DFT results

Compound & Symmetry & System & lab value & Theory & Remark & Result \\
\hline
α-LiSiNO & - & ε_[010] = -1.2%, uniaxial & - & GGA-PBE & - & hole conductivity effective mass (directional harmonic mean) 2.207 m₀; elastic strain energy 0.697 meV per atom; uniaxial stress (tension positive) -1.877 GPa \\
tetragonal Hf1 O6 Sr2 Zr1 & P4/mmm & - & - & revPBE & doubtful & hole conductivity effective mass (directional harmonic mean) 1.262 m₀ \\
monoclinic Al2 In3 N6 Sc1 & Cm & - & - & GGA-PBEsol & - & hole conductivity effective mass (directional harmonic mean) 1.179 m₀ \\
beta-GaN & - & under an applied pressure of 3 GPa & GaN (hexagonal, P63mc) at ambient pressure: hole mass 0.6 m_e (298 K) & r²SCAN & - & hole conductivity effective mass (directional harmonic mean) 0.386 m₀ \\
orthorhombic O9 Sr3 Ti1 Zr2 & Cmmm & - & - & GGA-PBE & - & hole conductivity effective mass (directional harmonic mean) 1.412 m₀ \\
monoclinic Cd3 S3 Se1 Zn1 & Pm & - & - & r²SCAN & - & hole conductivity effective mass (directional harmonic mean) 0.406 m₀ \\
Ce3SnO8 & C2/m & - & - & r²SCAN & doubtful & hole conductivity effective mass (directional harmonic mean) 3.612 m₀ \\
trigonal Ca1 Cd2 P2 & P$\bar{3}$m1 & ε$_{biax}$ = +1% in the (0001) plane & - & GLLB-SC & - & hole conductivity effective mass (directional harmonic mean) 0.301 m₀ \\
trigonal C6 Si5 Sn1 & P3m1 & under an applied pressure of 3 GPa & - & GGA-PBE & - & hole conductivity effective mass (directional harmonic mean) 0.570 m₀ \\
tetragonal O6 Sn3 Ti1 & P4/mmm & - & - & LDA & - & hole conductivity effective mass (directional harmonic mean) 0.350 m₀ \\
monoclinic Ca4 Ge1 N4 & P2$_1$/c & (010) biaxial strain, ε$_∥$ = +3%, ε$_⊥$ = 0 & - & r²SCAN & doubtful & hole conductivity effective mass (directional harmonic mean) 1.874 m₀ \\
tetragonal Hf1 O6 Pb2 Ti1 & P4mm & - & - & GGA-PBE & - & hole conductivity effective mass (directional harmonic mean) 0.565 m₀ \\
zinc-blende SiGe & F-43m & +1.5% biaxial strain in the (001) plane & - & GLLB-SC & - & hole conductivity effective mass (directional harmonic mean) 0.134 m₀ \\
chalcopyrite BeSiN2 & I-42d & -1.6% uniaxial strain along [001] & - & GGA-PBE & - & hole conductivity effective mass (directional harmonic mean) 0.729 m₀ \\
Y2O2Se & P-3m1 & - & - & GGA-PBE & - & hole conductivity effective mass (directional harmonic mean) 0.658 m₀ \\
trigonal In1 N2 Sc1 & P3m1 & ε_[1$\bar{1}$00] = -2%, uniaxial & - & rev-vdW-DF2 & doubtful & hole conductivity effective mass (directional harmonic mean) 0.492 m₀ \\